Simulation summary

Calculations on a Sb-on-Se substitution (Sb<sub>Se</sub>) in CdI2-type PtSe<sub>2</sub> (1/18 substitution) with GFN1-xTB (tight binding) yield a near-Fermi-level density of states (DOS, window half-width ≈ 0.4 eV) of 0.347 states/eV per atom.